With RPBE, we obtain for Hf on Al's site in theta-CuAl2 [I4/mcm] (remark: not checked against measurements) a defect relaxation volume of 5.3 Å3, a rate of change of formation energy with (001) in-plane biaxial tensile strain of 16 meV/% and a strain coefficient of the formation energy for uniaxial stress along [100], tension positive of 5 meV/%.
Calculations on C on O's site next to interstitial H in monoclinic HfO2 [P21/c] (in its lowest form at each charge) with HSE06 (remark: not checked against measurements) yield a relaxation volume ΔV_rel of the +1 charge state, Fermi energy at the valence band edge of 2.2 Å3, a relaxation volume in charge state +1 with the Fermi level at the conduction band minimum of 2.3 Å3, a strain derivative of the defect formation energy, dE_f/dε, for biaxial tension in the (001) plane, q = +1, EF at the VBM of -104 meV/% and a strain coefficient of the formation energy for uniaxial stress along [100], tension positive, charge state q = +1, EF = VBM of -3 meV/%.
Calculations on a complex of a substitutional B impurity and a substitutional Ga impurity in diamond cubic Si [Fd3̄m] (in its lowest form at each charge) with HSEsol (remark: the pair may not be bound) yield a relaxation volume ΔV_rel of the -2 charge state, Fermi energy at the valence band edge of -14.6 Å3, a relaxation volume in charge state -2 with the Fermi level at the conduction band minimum of -9.2 Å3, a strain derivative of the defect formation energy, dE_f/dε, for biaxial tension in the (001) plane, q = -2, EF at the VBM of 113 meV/%, a rate of change of the formation energy with uniaxial-stress tensile strain along [110], q = -2, Fermi energy at the valence band edge, lowest value over orientations of 50 meV/% and a formation energy change per unit tensile strain under [110] uniaxial stress, highest value over orientations, q = -2, EF at the valence band maximum of 55 meV/%.
With HSE06, we obtain for W on In's site in InGaZnO4 [P2/m] (with its cations ordered, in its lowest form at each charge) (remark: not checked against measurements) a relaxation volume ΔV_rel of the +1 charge state, Fermi energy at the valence band edge of -0.5 Å3 and a relaxation volume in charge state +1 with the Fermi level at the conduction band minimum of 3.2 Å3.
With r²SCAN, we obtain for a substitutional vanadium impurity in bcc Ta (remark: the same calculation in PBEsol missed its lab check) a defect relaxation volume of -3.3 Å3, a rate of change of formation energy with (110) in-plane biaxial tensile strain of 40 meV/% and a strain coefficient of the formation energy for uniaxial stress along [100], tension positive of 10 meV/%.
Calculations on a Mn-on-Ga substitution in hexagonal GaN (in its lowest form at each charge) with HSE06 (remark: not checked against measurements) yield a relaxation volume in charge state 0 of 1.4 Å3, a dE_f/dε for biaxial strain in the (001) plane, tension positive, q = 0 of -81 meV/%, a rate of change of the formation energy with uniaxial-stress tensile strain along [100], q = 0, lowest value over orientations of -30 meV/% and a rate of change of the formation energy with uniaxial-stress tensile strain along [100], q = 0, highest value over orientations of -23 meV/%.
With r²SCAN, we obtain for a H interstitial in beta-Si₃N₄ (in its lowest form at each charge) (remark: not checked against measurements) a relaxation volume ΔV_rel of the -1 charge state, Fermi energy at the valence band edge of 4.4 Å3, a relaxation volume in charge state -1 with the Fermi level at the conduction band minimum of 2.1 Å3, a strain derivative of the defect formation energy, dE_f/dε, for biaxial tension in the (001) plane, q = -1, EF at the VBM of -163 meV/%, a rate of change of the formation energy with uniaxial-stress tensile strain along [100], q = -1, Fermi energy at the valence band edge, lowest value over orientations of -100 meV/% and a formation energy change per unit tensile strain under [100] uniaxial stress, highest value over orientations, q = -1, EF at the valence band maximum of -20 meV/%.
With r²SCAN, we obtain for a C interstitial in monoclinic Ga₂O₃ (in its lowest form at each charge) (remark: not checked against measurements) a relaxation volume in charge state 0 of 13.3 Å3, a dE_f/dε for biaxial strain in the (001) plane, tension positive, q = 0 of -187 meV/% and a strain coefficient of the formation energy for uniaxial stress along [100], tension positive, charge state q = 0 of -28 meV/%.
Calculations on interstitial H next to interstitial O in 4H-SiC [P63mc] (in its lowest form at each charge) with DD-r²SCAN (remark: not checked against measurements) yield a relaxation volume ΔV_rel of the -1 charge state, Fermi energy at the valence band edge of 12.6 Å3, a relaxation volume in charge state -1 with the Fermi level at the conduction band minimum of 12.1 Å3, a strain derivative of the defect formation energy, dE_f/dε, for biaxial tension in the (001) plane, q = -1, EF at the VBM of -353 meV/%, a rate of change of the formation energy with uniaxial-stress tensile strain along [100], q = -1, Fermi energy at the valence band edge, lowest value over orientations of -202 meV/% and a formation energy change per unit tensile strain under [100] uniaxial stress, highest value over orientations, q = -1, EF at the valence band maximum of -19 meV/%.
With HSE06, we obtain for an Y-on-Si substitution in zinc-blende SiGe [F4̄3m] (an ordered alloy, in its lowest form at each charge) (remark: not checked against measurements) a relaxation volume ΔV_rel of the +1 charge state, Fermi energy at the valence band edge of 13.4 Å3, a relaxation volume in charge state +1 with the Fermi level at the conduction band minimum of 10.6 Å3, a min. slope of formation energy vs. (001) biaxial tensile strain across orientational variants of the defect, q = +1, EF = VBM of -161 meV/%, a maximum dE_f/dε over defect orientations for biaxial tensile strain in the (001) plane, q = +1, EF at the VBM of -57 meV/%, a rate of change of the formation energy with uniaxial-stress tensile strain along [110], q = +1, Fermi energy at the valence band edge, lowest value over orientations of -105 meV/% and a formation energy change per unit tensile strain under [110] uniaxial stress, highest value over orientations, q = +1, EF at the valence band maximum of -28 meV/%.
With DD-r²SCAN, we obtain for a complex of a Si-on-Al substitution and an Al-site vacancy in α-Al₂O₃ (in its lowest form at each charge) (remark: not checked against measurements) a relaxation volume in charge state 0 of -0.2 Å3.
With r²SCAN, we obtain for a complex of a Ga-on-Hf substitution and an O-site vacancy in HfZrO₄ [Pc] (an ordered alloy, in its lowest form at each charge) (remark: not checked against measurements) a relaxation volume ΔV_rel of the -1 charge state, Fermi energy at the valence band edge of 1.1 Å3, a relaxation volume in charge state -1 with the Fermi level at the conduction band minimum of -1.0 Å3, a strain derivative of the defect formation energy, dE_f/dε, for biaxial tension in the (001) plane, q = -1, EF at the VBM of 32 meV/% and a strain coefficient of the formation energy for uniaxial stress along [100], tension positive, charge state q = -1, EF = VBM of 10 meV/%.
With r²SCAN, we obtain for interstitial H in TiAl [P4/mmm] (most stable site, H next to 2 Al and 4 Ti) (remark: run without spin, though r2SCAN would give the crystal moments; rough, from a coarse k-mesh) a defect relaxation volume of 1.4 Å3.
With HSE06, we obtain for a complex of a substitutional B impurity and a H interstitial in diamond (C) (in its lowest form at each charge) (remark: the pair may not be bound) a relaxation volume ΔV_rel of the -1 charge state, Fermi energy at the valence band edge of 6.6 Å3, a relaxation volume in charge state -1 with the Fermi level at the conduction band minimum of 5.8 Å3, a min. slope of formation energy vs. (001) biaxial tensile strain across orientational variants of the defect, q = -1, EF = VBM of -355 meV/%, a maximum dE_f/dε over defect orientations for biaxial tensile strain in the (001) plane, q = -1, EF at the VBM of -317 meV/%, a rate of change of the formation energy with uniaxial-stress tensile strain along [110], q = -1, Fermi energy at the valence band edge, lowest value over orientations of -284 meV/% and a formation energy change per unit tensile strain under [110] uniaxial stress, highest value over orientations, q = -1, EF at the valence band maximum of -64 meV/%.
Calculations on a N-site vacancy in sinoite (Si₂N₂O) (in its lowest form at each charge) with r²SCAN (remark: not checked against measurements) yield a relaxation volume ΔV_rel of the -1 charge state, Fermi energy at the valence band edge of 0.2 Å3, a relaxation volume in charge state -1 with the Fermi level at the conduction band minimum of -10.5 Å3, a strain derivative of the defect formation energy, dE_f/dε, for biaxial tension in the (001) plane, q = -1, EF at the VBM of -141 meV/% and a strain coefficient of the formation energy for uniaxial stress along [100], tension positive, charge state q = -1, EF = VBM of -34 meV/%.
With PBEsol, we obtain for an As-on-Si substitution in C54 TiSi₂ [Fddd] (remark: not checked against measurements) a defect relaxation volume of 1.9 Å3, a rate of change of formation energy with (001) in-plane biaxial tensile strain of -39 meV/% and a strain coefficient of the formation energy for uniaxial stress along [100], tension positive of -18 meV/%.
With DD-r²SCAN, we obtain for B on Mg's site in MgO [Fm-3m] (in its lowest form at each charge) (remark: not checked against measurements) a relaxation volume in charge state 0 of 2.1 Å3.
With r²SCAN, we obtain for a Ta interstitial in CoSi₂ [Fm3̄m] a ΔV_rel, 192-site supercell of 17.8 Å3, a shortest defect–Si distance of 2.52 Å and a Bader charge of the Ta defect atom of 1.09 e.
With HSE06, we obtain for an O interstitial in sphalerite (ZnS) (in the lowest form on its migration path) (remark: not checked against measurements) a relaxation volume in charge state 0 of 12.0 Å3.
With HSE06, we obtain for P on Al's site in wurtzite AlN [P63mc] (in its lowest form at each charge) (remark: not checked against measurements) a relaxation volume ΔV_rel of the +2 charge state, Fermi energy at the valence band edge of -4.3 Å3, a relaxation volume in charge state +2 with the Fermi level at the conduction band minimum of 9.7 Å3, a strain derivative of the defect formation energy, dE_f/dε, for biaxial tension in the (001) plane, q = +2, EF at the VBM of 294 meV/% and a strain coefficient of the formation energy for uniaxial stress along [100], tension positive, charge state q = +2, EF = VBM of 104 meV/%.
With RPBE, we obtain for interstitial H in fcc Ir [Fm-3m] (in the lowest form on its migration path) (remark: the same calculation in PBEsol missed its lab check) a defect relaxation volume of 2.7 Å3.
With PBEsol, we obtain for a substitutional Li impurity in Mo [Im3̄m] (remark: this method missed its lab check) a defect relaxation volume of -2.9 Å3, a rate of change of formation energy with (110) in-plane biaxial tensile strain of 55 meV/% and a strain coefficient of the formation energy for uniaxial stress along [100], tension positive of 24 meV/%.
Calculations on Ru on Ti's site in α-Ti [P63/mmc] with RPBE (remark: the same calculation in PBEsol missed its lab check) yield a defect relaxation volume of -4.5 Å3, a rate of change of formation energy with (001) in-plane biaxial tensile strain of 17 meV/%, a minimum ∂E_form/∂ε over orientations, uniaxial tension along [100] with lateral relaxation of -56 meV/% and a strain derivative of the defect formation energy for uniaxial stress along [100] (tensile strain positive), maximum over defect orientations of 36 meV/%.
With r²SCAN, we obtain for interstitial Cu in rutile SnO2 [P42/mnm] (in the lowest form on its migration path) (remark: not checked against measurements) a relaxation volume ΔV_rel of the +1 charge state, Fermi energy at the valence band edge of 9.9 Å3 and a relaxation volume in charge state +1 with the Fermi level at the conduction band minimum of 18.4 Å3.
With PBEsol, we obtain for a H interstitial in alpha-W (in the lowest form on its migration path) (remark: this method missed its lab check) a defect relaxation volume of 2.7 Å3.
Calculations on a substitutional Mg impurity in face-centered cubic Pt with RPBE (remark: the same calculation in PBEsol missed its lab check) yield a defect relaxation volume of -0.2 Å3, a rate of change of formation energy with (111) in-plane biaxial tensile strain of 2 meV/% and a strain coefficient of the formation energy for uniaxial stress along [100], tension positive of 0 meV/%.
With r²SCAN, we obtain for Si on the Os site in OsSi [Pm3̄m] a ΔV_rel, 108-site supercell of 1.8 Å3 and a QTAIM charge of the Si antisite atom of 0.18 e.
With DD-r²SCAN, we obtain for a complex of a Si-on-Al substitution and a H interstitial in zinc-blende AlAs [F4̄3m] (in its lowest form at each charge) (remark: the pair may not be bound; not checked against measurements) a relaxation volume ΔV_rel of the +2 charge state, Fermi energy at the valence band edge of 7.0 Å3, a relaxation volume in charge state +2 with the Fermi level at the conduction band minimum of 1.1 Å3, a min. slope of formation energy vs. (001) biaxial tensile strain across orientational variants of the defect, q = +2, EF = VBM of -52 meV/%, a maximum dE_f/dε over defect orientations for biaxial tensile strain in the (001) plane, q = +2, EF at the VBM of -27 meV/%, a rate of change of the formation energy with uniaxial-stress tensile strain along [110], q = +2, Fermi energy at the valence band edge, lowest value over orientations of -43 meV/% and a formation energy change per unit tensile strain under [110] uniaxial stress, highest value over orientations, q = +2, EF at the valence band maximum of -6 meV/%.
With RPBE, we obtain for a substitutional Ru impurity in Ni [Fm3̄m] (remark: this method missed its lab check) a defect relaxation volume of 3.8 Å3, a rate of change of formation energy with (111) in-plane biaxial tensile strain of -60 meV/% and a strain coefficient of the formation energy for uniaxial stress along [100], tension positive of -12 meV/%.